Calculated properties

r²SCAN+rVV10 run on NH₂-terminated α-cristobalite SiO₂(101) (4.9 groups per nm²), reaction N-H* + SiH3(NiPr2) → N-SiH3* + HNiPr2 (first ligand exchange), A_cell = 1.63 nm² (remark: not checked against measurements; the surface is metastable, as it has a lower form) finished: ΔE_ads of the pre-reaction complex (negative when bound) = -0.66 eV, overall reaction energy ΔE (isolated reactants → isolated products) = -0.37 eV, reaction energy ΔE from non-interacting reactants to adsorbed products, desorption not included = -0.59 eV, gaseous product desorption energy = 0.22 eV
ωB97M-V//r²SCAN+rVV10 run on AlN(101̄0), outermost Al atoms each bonded to one NH₂, outermost N atoms each bonded to one H, reaction N-H* + Hf(NEtMe)4 → N-Hf(NEtMe)3* + HNEtMe (first ligand exchange), in-plane supercell area 0.93 nm² (remark: not checked against measurements) finished: adsorption energy of the reactant before it reacts (negative values mean binding) = -1.37 eV, reaction energy ΔE, separated reactants → separated products = -0.80 eV, energy change from the separated reactants to the separated products, at the energetically preferred site found = -1.18 eV, product-complex energy relative to the separated reactants (products adsorbed, not yet desorbed) = -1.08 eV, product desorption energy = 0.27 eV
HSE06-D3(BJ)//r²SCAN+rVV10 with a CCSD(T) cluster correction run on H-covered Si(111) with one adatom bound to each topmost Si, etch step (*Si)GeHCl2 + HCl(g) → *SiH + GeHCl3(g) (HCl breaking the last Ge-Si back bond), A_cell = 1.15 nm² (remark: not checked against measurements) finished: ΔE_ads prior to reaction (< 0 when bound) = -0.23 eV, overall reaction energy (isolated reactants to isolated products) = 0.10 eV, adsorbed product complex energy with respect to the isolated reactants = -0.25 eV, desorption energy of the gas-phase product = 0.35 eV
rev-vdW-DF2//r²SCAN+rVV10 run on MgF₂(110), ligand transfer F* + Al(CH3)3 → CH3* + AlF(CH3)2, which hands CH3 to a top Mg atom (originally bonded to 5 F), 1.58 nm² slab cell (remark: not checked against measurements) finished: ΔE_ads before reaction (negative if bound) = -1.11 eV, overall reaction energy, separated reactants to separated products = 1.37 eV
RPBE//r²SCAN+rVV10 run on GaAs(100)-(2×2), ending in As dimers with one H each, etch step *AsH + HCl(g) → Cl (on 2 Ga) + *AsH-H (HCl splitting its H-Cl bond), 1.28 nm² slab cell (remark: not checked against measurements) finished: ΔE_ads before reaction (negative if bound) = 0.06 eV, ΔE from the separated reactants to the product = -0.37 eV
rev-vdW-DF2//r²SCAN+rVV10 run on hydrogen-passivated silicon (001) surface with 2×1 periodicity, reaction GeH2(g) + H* → GeH3* (insertion in a surface bond) at a surface Ge atom next to Ge, in-plane supercell area 2.36 nm² (remark: not checked against measurements) finished: adsorption energy of the reactant before it reacts (negative values mean binding) = -0.99 eV, ΔE_rxn from the separated reactants to the product = -2.12 eV
r²SCAN+rVV10 run on uncovered W(110) surface, reaction BH3 → BH2* + H* (dissociative adsorption), in-plane supercell area 1.13 nm² (remark: not checked against measurements) finished: adsorption energy of the reactant before it reacts (negative values mean binding) = -3.45 eV, ΔE_rxn from the separated reactants to the product = -3.54 eV, reaction energy at the most stable site found, from separated reactants to product = -3.85 eV
r²SCAN+rVV10 run on bare wurtzite ZnO(10-10), etch step COF2(g) → COF (on 1 O and 1 Zn) + F (on 2 Zn) (COF2 breaking its C-F bond), 1.34 nm² cell (remark: not checked against measurements; the path starts from an adduct) finished: ΔE_ads prior to reaction (< 0 when bound) = -1.49 eV
rev-vdW-DF2//r²SCAN+rVV10 run on hydrogen-passivated germanium (110) surface, reaction Ge2H6(g) + H* → GeH3* + GeH4(g) (exchange with a surface group; the molecule's Ge atom gives one of its own H atoms to the leaving group, and takes the surface's) at a surface Ge atom, in-plane supercell area 1.36 nm² (remark: not checked against measurements) finished: adsorption energy of the reactant before it reacts (negative values mean binding) = -0.23 eV, reaction energy ΔE, separated reactants → separated products = -0.23 eV, product-complex energy relative to the separated reactants (products adsorbed, not yet desorbed) = -0.37 eV, product desorption energy = 0.14 eV
r²SCAN+rVV10 run on hydroxylated β-Ga₂O₃ substrate, (010) face, OH site density 5.8 nm^-2 (terminal) and 5.8 nm^-2 (bridging), reaction O-H* + SnCl4 → O-SnCl3* + HCl (first ligand exchange), in-plane supercell area 1.37 nm² (remark: not checked against measurements) finished: adsorption energy of the reactant before it reacts (negative values mean binding) = -1.90 eV, reaction energy ΔE, separated reactants → separated products = -0.46 eV, energy change from the separated reactants to the separated products, at the energetically preferred site found = -1.30 eV, product-complex energy relative to the separated reactants (products adsorbed, not yet desorbed) = -0.68 eV, product desorption energy = 0.22 eV
RPBE//r²SCAN+rVV10 run on bare Ge₀.₈₇₅Sn₀.₁₂₅(001)-2×1 surface, epitaxially strained to germanium (−1.9%), reaction SiH2Cl2(g) → SiHCl2* + H* (dissociative adsorption) at the two atoms of one dimer (bare Ge and bare Ge), in-plane supercell area 2.56 nm² (remark: not checked against measurements; one random arrangement of the alloy) finished: adsorption energy of the reactant before it reacts (negative values mean binding) = 0.25 eV, ΔE_rxn from the separated reactants to the product = -0.78 eV
r²SCAN+rVV10 run on clean (100) facet of MgO, etch step Cl2(g) → Cl (on 1 Mg) + Cl (on 1 O) (Cl2 breaking its Cl-Cl bond), A_cell = 1.41 nm² (remark: not checked against measurements) finished: ΔE_ads prior to reaction (< 0 when bound) = -0.74 eV, reaction energy ΔEr (product relative to isolated reactants) = -0.05 eV